| compound | space group | case | functional | remark | result |
|---|---|---|---|---|---|
| Cs2Rb2PI | R-3m, #166 | - | PET-MAD-S 1.6 (machine-learned potential) | without LO-TO splitting | highest phonon wavenumber at q = 0 (without LO–TO splitting) 170 cm-1 |
| ZrHf2SiO8 | I-4m2, #119 | on the lattice of Hf2TiSiO8 | r2SCAN | - | computed min. direct gap 5.164 eV |
| Ti2PbBaO6 | I4mm, #107 | - | PBEsol | - | hole effective mass m_h* harmonically averaged over directions 0.866 m_e |
| Al4YInN6 | Cm, #8 | - | PBEsol | - | computed bandgap 2.15 eV |